DFT results

## CoRh3V2 in Cmmm, No. 65
r²SCAN results
elastic shear modulus: 119 GPa
elastic modulus (E): 304 GPa
negative ratio of transverse to axial strain: 0.27
mass density: 9.93 g/cm³
incompressibility K: 224 GPa
Ranganathan–Ostoja-Starzewski anisotropy index: 0.66

## Hf2O12P2Se in Cc, No. 9
r²SCAN results
EFG V_zz (Se): 2.69 ×10²¹ V/m²
(V_xx − V_yy)/V_zz at the Se site: 0.78

## MnO7P2 in P2_1/c, No. 14
r²SCAN+U results
minimum P–O interatomic distance: 1.50 Å
minimum Mn–O interatomic distance: 1.86 Å

## CSe2Ta2 in R-3m, No. 166
r²SCAN+rVV10 results
Ta 5d PDOS per atom integrated over occupied states: 3.8
C 2p PDOS per atom integrated over occupied states: 3.4
DOS-weighted average of E − E_F over occupied C 2p states: -5.08 eV
Se 4p PDOS per atom integrated over occupied states: 4.3
DOS-weighted average of E − E_F over occupied Se 4p states: -3.52 eV